First-principles data

periclase (magnesia), Nb_Mg defect, charge +2, spin 1/2, about D4h symmetry, nucleus: Nb with 6 O at 2.00 to 2.09 Å, part of the defect and with the most spin / DFT-HSE06 (remark: transition-metal guests' couplings missed their lab check; the orbital term is left out, and may be large) / axial part (A∥ − A_iso)/2 of the niobium-93 hyperfine tensor: -108 MHz